Calculated properties

According to rVV10, trigonal Se$_{2}$Te$_{2}$WZr [P3m1, no. 156] has a lowest optical-branch frequency at the BZ center (negative for an imaginary mode) of 25.12 cm⁻¹.
According to PET-OMat-S (machine-learned potential), orthorhombic ordered Mo$_{0.25}$W$_{0.75}$ [Immm, no. 71] (biaxially strained by +2% in the (010) plane) has a lowest optical-branch frequency at the BZ center (negative for an imaginary mode) of 108.3 cm⁻¹.
According to vdW-DF3-opt1, cubic Ca$_{2}$GaZn [Fm-3m, no. 225] has a calculated E$_{g}$ of 0.00 eV.
At the MACE-MPA-0 (machine-learned potential) level, Ti3Mo4 [R3m] shows a G$_{Hill}$ of 58.45 GPa, an isotropic Young's modulus in the Voigt–Reuss–Hill (VRH) scheme of 158.6 GPa, an elastic constant C$_{11}$ of 260.7 GPa, an elastic constant C$_{12}$ of 138.4 GPa, an elastic constant C$_{13}$ of 152.6 GPa and an elastic constant C$_{33}$ of 247.6 GPa.